DFT results

At the SG4 level, ordered Zn0.2Hg0.8Se0.4Te0.6 (I-4m2) (at the lattice parameters of CdHg4Se2Te3) shows an elastic constant C44 of 22.05 GPa, a Poisson's ratio (Hill average) of 0.316, a longitudinal speed of sound in a polycrystal of 2.840 km/s, a transverse speed of sound in a polycrystal of 1.472 km/s and an elastic Debye temperature of 154.1 K.
According to LDA (VWN), Cu2 Ni7 (P-31m) (external pressure of 12 GPa) has a calculated band gap of 0.00 eV.
According to r²SCAN, Bi1 O2 Y2 (I4/mmm) (external pressure of 7.5 GPa) has a density of states within about 0.2 eV of the Fermi level of 0.112 states/eV per atom.
At the GFN1-xTB (tight binding) level, ordered Si0.5Ge0.5 (P3m1) shows a bulk modulus of 76 GPa.
At the AM05 level, Co1 Pd2 (C2/m) (ferromagnetic) shows a density of states within about 0.2 eV of the Fermi level of 1.027 states/eV per atom, a spin polarisation near the Fermi level of -72.48 % and a largest spin moment on one atom of 2.006 μB.
At the HSE level, Fe3 Ni6 Pd1 Pt2 (Pmm2) shows a net magnetic moment of 1.37 μB/atom.
At the HSE06+D3 level, Br2 I1 Sn1 (C2/m) (-1% (001) biaxial strain) shows a volume of 46.2 Å³/atom.
At the r²SCAN level, C1 Ga1 W2 (R-3m) shows a density of states within about 0.2 eV of the Fermi level of 0.734 states/eV per atom and a mean Fermi velocity of 3.721 10⁵ m/s.
According to r²SCAN, BaGa2Se4 (Cccm) (+1.5% biaxial strain in the (010) plane) has a lattice constant a of 6.396 Å, a lattice constant b of 11.28 Å, a lattice constant c of 11.63 Å, a density of 4.691 g/cm³, a mean distance to the nearest neighbour of 2.563 Å and a shortest distance from Ba to its first shell of neighbours of 3.413 Å. Experiment gives unstrained BaGa2Se4 (SrAl2Se4 type, Cccm) a density of 4.78 g/cm³ (directly measured density).
At the r²SCAN level, Li1 Na1 O4 W1 (I-4) shows a formation energy of -2.31 eV/atom.
According to MACE-MPA-0 (machine-learned potential), Au3 Co1 Sn4 (P-3m1) has a shear modulus (Hill average) of 23.91 GPa, a Young's modulus (Hill average) of 65.32 GPa, an elastic constant C11 of 109.5 GPa, an elastic constant C12 of 70.99 GPa, an elastic constant C13 of 61.35 GPa and an elastic constant C33 of 123.1 GPa.
At the GGA-PBEsol level, Ta12RhAuSb2 (Pmm2) (+1.6% biaxial strain in the (001) plane) shows a volume of 17.9 Å³/atom.